First-principles data

When PH4Cl (P4/nmm) is calculated with r2SCAN+rVV10, the nearest neighbours (P–H) is 1.40 Å and the nearest neighbours (H–Cl) is 2.46 Å.

We ran r²SCAN on FrCmO₂ (P6₃/mmc) and found that its nearest neighbours (Cm–O) is 2.42 Å and its nearest neighbours (Fr–O) is 3.17 Å.

When Be₃Ni₄Si (R3̄m) is calculated with r²SCAN, the nearest neighbours (Ni–Be) is 2.24 Å and the nearest neighbours (Ni–Si) is 2.31 Å.

We ran r²SCAN on Cu₁₂GeSi₃ (P4/mmm) and found that its nearest neighbours (Cu–Si) is 2.53 Å, its nearest neighbours (Cu–Cu) is 2.54 Å and its nearest neighbours (Cu–Ge) is 2.56 Å.

We ran r²SCAN on IrNiZr₂ (P2₁/m) and found that its nearest neighbours (Zr–Ni) is 2.69 Å and its nearest neighbours (Zr–Ir) is 2.72 Å.

When TaV2Al (P4/mmm) is calculated with r²SCAN, the nearest neighbours (Ta–V) is 2.72 Å and the nearest neighbours (V–Al) is 2.72 Å.

When C54 TiSi2 (Fddd) is calculated with r²SCAN, the nearest neighbours (Si–Si) is 2.52 Å and the nearest neighbours (Ti–Si) is 2.54 Å.

When Li4CuOsO6 (C2) is calculated with r2SCAN+U, the nearest neighbours (Os–O) is 1.87 Å, the nearest neighbours (Cu–O) is 1.97 Å and the nearest neighbours (Li–O) is 2.00 Å.